Calculated properties

According to PBEsol, a single Al adatom on the W(211) surface has a minimum adatom–W distance at the TS of the lowest-barrier hop of 2.65 Å, a z$_{TS}$ − z$_{top}$(clean) for the lowest-barrier hop of 1.40 Å, a Bader charge in the transition state (TS) of the easiest hop of 0.67 e and an absolute Hirshfeld spin moment of the adatom at the saddle point of the easiest hop of 0.00 μ_B.